{"formula": "UOTe", "sg": "No. 129", "xc": "PBEsol+SOC", "magnetic moment [μ_B/atom]": 0.52}
{"formula": "LaLuK₂F₈", "sg": "No. 123", "case": "SL with (m, n) = (1, 1)", "xc": "r²SCAN", "median optical excitation energy [eV]": 13.46}